SiH2(SiH3)-H + CH3COOOH reaction (Si-H oxidation in water, cluster model of Si), 1 M etchant plus 3 more explicit water molecules, one-step oxidation channel, not the lowest channel identified by DLPNO-CCSD(T)/CBS//B3LYP-D4 plus ωB97M-V/SMD solvation (remark: this method missed its lab check) => Gibbs energy barrier at 25 °C (largest rise from the reactants or any minimum reached first) 129.7 kJ/mol
aqueous oxidation of the Si-Si bond of SiH(OSiH3)2-SiH3 (a cluster model of silicon's native oxide) by HO2⁻, reactants plus 3 explicit H2O, etchant conc. 1 M, multistep oxidative route by LC-ωPBE-D3(BJ)/SMD//B3LYP-D4 (remark: this method missed its lab check) => Gibbs energy barrier at 25 °C (largest rise from the reactants or any minimum reached first) 51.0 kJ/mol, log10 of the Eyring rate per bond in s⁻¹ (25 °C, 1 mol/L of etchant) 3.9
aqueous cleavage of the Si-O bond of Si(OH)3-OB(OH)3⁻ (a cluster model of borosilicate glass) by HF with H3O⁺, associative reaction path, 1 M etchant as a preformed complex, 3 added explicit waters by ωB97M-V/C-PCM//B3LYP-D4 (remark: this method missed its lab check) => Gibbs energy barrier at 25 °C (largest rise from the reactants or any minimum reached first) 54.1 kJ/mol, log10 of the Eyring rate per bond in s⁻¹ (25 °C, 1 mol/L of preassociated etchant) 3.3
the aqueous cleavage of the Si-H bond of Si(GeH3)(SiH3)(OH)-H (a cluster model of SiGe) by F⁻, 3 further explicit waters, etchant at 1 mol/L, an alternative to the lowest path found, associative path by ωB97M-V/C-PCM//B3LYP-D4 (remark: this method missed its lab check) => Gibbs energy barrier at 25 °C (largest rise from the reactants or any minimum reached first) 75.6 kJ/mol
the aqueous cleavage of the Ge-Si bond of Ge(GeH3)(SiH3)(OH)-SiH3 (a cluster model of SiGe) by F⁻, 3 further explicit waters, etchant at 1 mol/L, direct path with no adduct by PBE0-D3(BJ)/SMD//B3LYP-D4 (remark: this method missed its lab check; rough, as its top isn't a saddle; ωB97M-V's barriers for Ge and SiGe are far above those from measured etch rates) => Gibbs energy barrier at 25 °C (largest rise from the reactants or any minimum reached first) 145.9 kJ/mol, log10 of the Eyring rate per bond in s⁻¹ (25 °C, 1 mol/L of etchant) -12.8
the aqueous cleavage of the Si-H bond of Si(OH)2F-H by water, 3 further explicit waters, in pure water, an alternative to the lowest path found, associative path by PBE0-D3(BJ)/SMD//B3LYP-D4 (remark: this method missed its lab check) => Gibbs energy barrier at 25 °C (largest rise from the reactants or any minimum reached first) 83.3 kJ/mol
Ga-As bond breaking by OH⁻(aq) in GaAs modeled as a Ga(OH)2(H2O)-AsH2 cluster, 1 further explicit water, etchant at 1 mol/L, hydrolysis by ωB97M-V/SMD//B3LYP-D4 (remark: this method missed its lab check; the metal has fewer neighbors than in many solids, so may react far more easily than its film; the metal may hold too few waters; with so few waters the separated reactants lie too high, so the etchant seems too reactive; ωB97M-V's barriers on metals are below measured ones) => Gibbs energy barrier at 25 °C (largest rise from the reactants or any minimum reached first) 89.3 kJ/mol, log10 of the Eyring rate per bond in s⁻¹ (25 °C, 1 mol/L of etchant) -2.8
the aqueous cleavage of the Si-H bond of Si(OSiH3)3-H (a cluster model of silicon's native oxide) by OH⁻, 3 further explicit waters, etchant at 1 mol/L, associative path by r²SCAN-D4/SMD//B3LYP-D4 (remark: this method missed its lab check) => Gibbs energy barrier at 25 °C (largest rise from the reactants or any minimum reached first) 40.3 kJ/mol, log10 of the Eyring rate per bond in s⁻¹ (25 °C, 1 mol/L of etchant) 5.7